DFT results

- MgSc2Te4 (Fd-3m), (111) surface: r2SCAN+rVV10 surface energy 0.6 J/m2
- Ni6InSi (P4/mmm), (113) surface: r²SCAN surface energy 1.9 J/m2
- L21 Pd2TiSn(211) surface: r²SCAN surface energy 1.4 J/m2
- LiSrP(10-10) surface (P63/mmc, hexagonal): r2SCAN+rVV10 surface energy 0.8 J/m2
- CsBiHgTe3(010) surface (Cmcm, orthorhombic): r2SCAN+rVV10 (remark: may be polar) surface energy 0.5 J/m2
- Zn2Si2SbP3(40-1) surface (C2, monoclinic): r²SCAN surface energy 0.8 J/m2
- BaSm2Te4(101) surface (Pnma, orthorhombic): r²SCAN surface energy 0.5 J/m2
- Mg3Ag4Ga (R-3m), (01-15) surface: r²SCAN surface energy 1.0 J/m2
- Ag16Mg7ZnGe8O32(112) surface (I-4, tetragonal): r²SCAN surface energy 0.9 J/m2
- NbPtSi(001) surface (Pnma, orthorhombic): r²SCAN surface energy 2.3 J/m2
- Pd7Au4Cd(120) surface (P-1, triclinic): RPBE surface energy 0.9 J/m2
- Sc6TcPd5(100) surface (Cmmm, orthorhombic): GGA-PBEsol surface energy 1.5 J/m2